Compound	System	Theory	Remark	log10 of the net turnover frequency in s⁻¹ at 150 °C, neglecting competing reactions	log10 of the net turnover frequency in s⁻¹ at 250 °C, neglecting competing reactions	log10 of the net turnover frequency in s⁻¹ at 350 °C, neglecting competing reactions
methylated amorphous SiO2 (a model of SiOCH), with 2.8 Si-CH3 and 1.4 OH per nm²	reaction O-[C5H10F3Si]* + Ru(EtCp)2 → O-Ru(EtCp)* + [C5H10F3Si]EtCp (Ru(EtCp)2 = bis(ethylcyclopentadienyl)ruthenium) at a full inhibitor layer of (dimethylamino)dimethyl(3,3,3-trifluoropropyl)silane (bound by SiMe2(C2H4CF3)(NMe2) + H* → SiC5H10F3* + C2H7N; 0.7 per nm²), 1.45 nm² cell, gas at 10 Pa	transition-state theory on optB88-vdW//r²SCAN+rVV10	not checked against measurements; a higher saddle may lie on the way; from a constrained structure, not a true saddle; one patch of a glass that a learned potential made; the slab may have a lower form; with estimated vibrations	-37.0	-29.2	-23.8